DFT results

Within rev-vdW-DF2, CH₂CHCH(ads) on Rh(211) is found to have a d(C_ads–Rh_surf), shortest of 2.02 angstrom, a C–H bond length in the adsorbate of 1.10 angstrom and a largest C-C bond length inside the adsorbate of 1.45 angstrom.